Relaxed structures from a DFT study of the reaction Ga-N-H* + TiCl4 → Ga-N-TiCl3* + HCl (next cycle's ligand exchange; following N-H* + GaMe3 → N-GaMe2* + CH4 and then N-GaMe2* + NH3 → N-GaMe(NH2)* + CH4 and then N-GaMe(NH2)* + NH3 → N-Ga(NH2)2* + CH4; the grafted Ga is bonded to one N and one NH2 of the surface) on β-Si3N4(0001) with 6.0 NH2 and 6.0 NH per nm²

They can include metastable forms, forms that only their symmetry keeps from distorting, and reference structures, such as a clean host or a free molecule. Many lattices were held, and may come from another functional. Learned potentials proposed many of the starting structures, and made any amorphous part.

A slab (3 Cl, 1 Ga, 47 H, 71 N, 45 Si and 1 Ti atoms), relaxed in r2SCAN+rVV10 with the first 60 atoms held:
168
Lattice="13.1581 0 0 -6.5791 11.3953 0 0 0 27.5" pbc="T T F"
H 10.907 0.976 6
H 6.859 1.361 6
H 1.971 1.461 6
H 4.328 4.775 6
H 0.28 5.159 6
H 8.55 5.26 6
H -2.251 8.573 6
H 6.859 8.958 6
H 1.971 9.058 6
H 4.546 1.866 6.36
H -0.657 2.727 6.36
H 9.268 3.005 6.359
H -2.033 5.664 6.36
H 5.922 6.525 6.36
H 2.69 6.803 6.359
H 4.546 9.463 6.36
H -0.657 10.323 6.36
H -3.89 10.602 6.359
N 8.772 0 7.197
Si 10.487 0.212 7.197
Si 7.731 1.378 7.197
Si 1.52 2.207 7.197
N -0.203 2.392 7.197
N 4.609 2.426 7.197
N 8.752 2.779 7.197
N 2.193 3.798 7.197
Si 3.908 4.011 7.197
Si 1.152 5.177 7.197
Si 8.099 6.006 7.197
N -1.97 6.225 7.197
N 6.376 6.19 7.197
N 2.173 6.577 7.197
N -4.386 7.597 7.197
Si -2.672 7.809 7.197
Si 7.731 8.975 7.197
Si 1.52 9.804 7.197
N -0.203 9.989 7.197
N 4.609 10.023 7.197
N -4.406 10.375 7.197
N 4.386 0 8.649
N 10.985 1.02 8.649
N 1.97 1.372 8.649
N 6.782 1.406 8.649
Si 5.059 1.591 8.649
Si -1.152 2.42 8.649
Si 9.251 3.586 8.649
N -2.193 3.798 8.649
N 4.406 4.818 8.649
N 0.203 5.205 8.649
N 8.549 5.171 8.649
Si -1.52 5.39 8.649
Si 5.427 6.218 8.649
Si 2.672 7.384 8.649
N 4.386 7.597 8.649
N -2.173 8.617 8.649
N 1.97 8.969 8.649
N 6.782 9.003 8.649
Si 5.059 9.188 8.649
Si -1.152 10.017 8.649
Si -3.908 11.183 8.649
N 8.772 0 10.122
Si 10.493 0.203 10.096
Si 7.738 1.388 10.098
Si 1.507 2.207 10.101
N -0.216 2.397 10.091
N 4.613 2.409 10.095
N 8.758 2.792 10.093
N 2.194 3.797 10.126
Si 3.915 4.001 10.109
Si 1.16 5.187 10.102
Si 8.092 6.013 10.096
N -1.954 6.214 10.096
N 6.365 6.198 10.099
N 2.18 6.591 10.097
N -4.383 7.603 10.121
Si -2.663 7.796 10.101
Si 7.732 8.982 10.099
Si 1.508 9.806 10.097
N -0.218 9.982 10.097
N 4.617 10.013 10.098
N -4.408 10.386 10.095
N 10.983 1.018 11.539
N 6.789 1.404 11.547
Si 5.068 1.561 11.546
Si -1.162 2.413 11.55
Si 9.253 3.617 11.538
N 8.582 5.202 11.537
N 1.946 1.364 11.552
N 4.41 4.802 11.572
N 0.226 5.23 11.561
Si -1.495 5.393 11.56
Si 5.421 6.214 11.565
Si 2.673 7.401 11.554
N 4.383 7.604 11.636
N -2.166 8.589 11.56
N 1.964 8.98 11.553
N 6.781 8.985 11.552
Si 5.057 9.203 11.578
Si -1.158 9.99 11.562
Si -3.924 11.185 11.561
N -2.201 11.369 11.649
N -2.186 3.805 11.65
N -0.154 2.44 12.934
N 4.544 2.394 12.931
N 8.703 2.766 12.912
N 6.421 6.2 12.947
N -0.144 10.003 12.947
N -4.441 10.313 12.95
Si 10.486 0.225 13.003
Si 7.715 1.379 13.01
Si 1.541 2.213 13.008
Si 3.917 3.975 13.02
Si 1.167 5.167 13.02
Si 8.107 5.995 13.007
N -2.006 6.252 12.95
N 2.187 6.539 12.952
Si -2.685 7.818 13.022
Si 7.712 8.929 12.997
Si 1.558 9.839 12.995
N 4.573 10.057 12.969
N 2.201 3.797 13.138
N 8.778 0.031 13.153
N 8.766 7.581 13.161
H 4.089 1.758 13.588
H -0.444 3.19 13.568
H -2.397 5.612 13.64
H -3.671 10.246 13.621
H -0.484 10.691 13.622
H 9.314 2.955 13.696
H 5.94 5.7 13.71
H 2.88 6.63 13.7
N 10.979 1.076 14.437
N 6.739 1.294 14.426
N 2.116 1.397 14.415
H 11.866 1.563 14.364
N 0.169 5.074 14.426
N 8.617 5.167 14.442
N -2.28 8.738 14.423
N 2.141 9.044 14.446
N 4.587 4.65 14.45
N 6.716 8.988 14.475
H 1.825 0.443 14.571
H 6.031 2.001 14.561
H -0.485 5.827 14.591
H 1.79 8.101 14.579
H -1.307 8.957 14.585
Ga 4.511 9.044 14.58
H 8.114 4.318 14.669
H 4.242 5.554 14.802
H 10.296 1.641 14.922
H 6.821 9.895 14.928
H 4.656 3.986 15.212
H 7.045 8.307 15.157
H 7.207 1.045 15.287
H 2.077 1.941 15.267
H 0.66 4.821 15.275
H 8.643 5.77 15.256
N 4.254 7.308 15.284
H -2.744 8.458 15.278
H 1.942 9.59 15.282
H 5.114 7.019 15.747
H 4.543 11.226 15.673
H 3.58 7.409 16.042
N 4.54 10.264 16.099
Ti 4.632 9.746 17.782
Cl 6.429 8.388 17.947
Cl 2.721 8.646 18.23
Cl 11.41 0.168 19.022
